## YMn6Ge6 [P6/mmm], (10-11) surface, ending in half a plane of Y over Ge
r2SCAN meta-GGA results
moment within spheres of topmost atoms (Mn): 3.60 μB

## ZrVSi(101) slab [No. 129], terminated by half a plane of Si, with V beneath
r2SCAN meta-GGA results
moment within spheres of topmost atoms (V): 1.34 μB

## ScZrIn(11-20) slab [No. 194], ScZrIn-terminated, with ScZrIn beneath
r2SCAN meta-GGA results
moment within spheres of topmost atoms (Zr): 0.64 μB

## MnNb₄S₈(0001) slab [No. 194], terminated by half a plane of Mn, with 4 S beneath
r2SCAN meta-GGA results
moment within spheres of topmost atoms (Mn): 4.00 μB

## alpha-MnF₄(101) slab, terminated by 2 F (out of 3 F), with F, F (out of 3 F) and Mn beneath
r²SCAN+U results
moment within spheres of topmost atoms (Mn): 2.35 μB

## NiPt₄(121) slab [No. 87], NiPt₄-terminated, with NiPt₄ beneath
r2SCAN meta-GGA results
moment within spheres of topmost atoms (Pt): 0.27 μB
moment within spheres of topmost atoms (Ni): 1.21 μB

## NiAs-type FeSb [P63/mmc], (11-22) surface, ending in half a plane of Fe over Sb, Fe and Sb
r2SCAN meta-GGA results
moment within spheres of topmost atoms (Fe): 2.42 μB

## Fe₃O₄(101) slab [No. 74], terminated by half a plane of Fe, with Fe and 4 O beneath
r2SCAN meta-GGA results
moment within spheres of topmost atoms (Fe): 3.12 μB